Computed values

We ran DFT (r2SCAN) on NbMoS3 (P6322) and found that its E_f is -1.05 eV per atom.